Calculated properties

PBEsol run on hexagonal TiNbGaC in #187 finished: lowest Γ-point phonon frequency excluding acoustic modes (imaginary reported as negative) = 89.21 cm-1
LDA run on YAgAl in Imm2 (remark: doubtful: it includes the strain energy of another functional's geometry) finished: formation enthalpy = -0.50 eV atom⁻¹